Compound  Case  Theory  Remark  Core-level Zn 2p3/2 binding energy (from the vacuum level of the adsorbate-free surface, calibrated to one measured line) [eV]
clean surface of InGaZnO4 in the amorphous phase  Zn atom (bonded to 2 C, and to O and Zn of the surface) of intact adsorbed ZnEt2, at a coverage of 0.86/nm²  HSE06 ΔSCF on r2SCAN+rVV10 geometries  its lab check passed, but had no case like this; one small patch, and a learned potential made the glass; its calibration, in a metal, may not carry over; at best metastable, as a reacted form is lower  1028.04